Calculated properties

LDA gives VSn2PtS7Te (Cm) (remark: doubtful: it includes the strain energy of another functional's geometry) a mixing energy relative to Sn3PtS7Te and V3PtS7Te in the R3m structure of 55.64 meV/atom.